Computed values

Q: What does DFT-r2SCAN give for hexagonal Hf3Zr3PtSb2 (P-62m, hexagonal) (+2% biaxial strain parallel to (0001))?
A: The out-of-plane strain normal to (0001) is -1.732 %.

Q: What does Stillinger-Weber (force field) give for trigonal ordered CdS0.5Se0.25Te0.25 (P3m1, trigonal)?
A: The bulk modulus B is 53 GPa.

Task: estimate the LAK result for LaIr3Ni2 (P6/mmm) (remark: doubtful: it includes the strain energy of another functional's geometry).
Answer: heat of formation -0.5 eV/atom

Task: estimate the DFT-HSE06 result for tetragonal Ni2CuSn (P4/mmm, tetragonal).
Answer: calculated energy gap 0.0 eV

Task: estimate the DFT-r2SCAN result for Li2AlGaSe2Te2 (P1) (remark: doubtful: it includes the strain energy of another functional's geometry).
Answer: heat of formation -0.9 eV/atom

Q: What does DFT-PBEsol give for orthorhombic Ga2NP (Pmn21, orthorhombic)?
A: The bulk modulus B is 115 GPa.

Q: What does DFT-HSE06 give for trigonal ordered Sc0.5In0.5N (P3m1, trigonal) (-3.6% [0001] uniaxial strain, lateral dimensions fixed)?
A: The calculated energy gap is 1.9 eV.

Q: What does DFT-r2SCAN give for β-chromium heminitride (-2.4% strain applied along the [0001] axis)?
A: The cell parameter a is 4.806 Å, the lattice constant c is 4.278 Å, the density ρ is 6.869 g cm⁻³, the average nearest-neighbor distance is 1.912 Å, the shortest Cr–neighbor distance in the first coordination shell is 1.906 Å and the longest Cr–neighbour distance in the first coordination sphere is 1.933 Å.
In experiments on unstrained Cr2N (P-31m), the density is 6.51 g/cm³ (X-ray density). In experiments on unstrained Cr2N (hexagonal, P-31m), a = 4.76, c = 4.438 Å.

Q: What does PBEsol+DMFT give for tetragonal FePt4PdP (P4/mmm, tetragonal)?
A: The maximum long-time d-shell magnetic moment in the paramagnetic phase is 3.067 μ_B and the largest unscreened (instantaneous) d-shell local moment is 3.170 μ_B.

Q: What does DFT-HSE06 give for tetragonal Ag2Ir5 (I4/mmm, tetragonal)?
A: The mean atomic volume is 15 Å^3/atom.

Q: What does WC give for rhombohedral Ca2Cu3As (R-3m, rhombohedral)?
A: The density of states within about 0.2 eV of the Fermi energy is 0.546 states/eV per atom.

Task: estimate the DFT-r2SCAN result for orthorhombic NiGe3S4 (Pmmm, orthorhombic) (at the lattice parameters of SnGe3S4).
Answer: density of states within about 0.2 eV of the Fermi energy 0.174 states/eV per atom, spin polarisation near the Fermi level -57.91 % and maximum local spin moment 1.469 μ_B

Q: What does MACE-MPA-0 (machine-learned potential) give for rhombohedral Mg6S3Se2Te (R3m, rhombohedral)?
A: The lowest optical-branch frequency at the BZ center (negative for an imaginary mode) is 28.30 cm-1.

Q: What does DFT (LDA) give for double perovskite strontium aluminum tantalate (Fm-3m, cubic) (remark: doubtful: it includes the strain energy of another functional's geometry)?
A: The energy relative to the P4/mmm (form 1) phase is -48.68 meV/atom.

Q: What does PBE0 give for triclinic C16H11N3 (P-1, triclinic) (at p = 3 GPa)?
A: The calculated smallest direct gap is 3.013 eV.

Task: estimate the DFT-PBEsol result for hexagonal Pd3Ni13 (P-6m2, hexagonal) (at p = 10 GPa).
Answer: net magnetic moment μ 0.6 μ_B/atom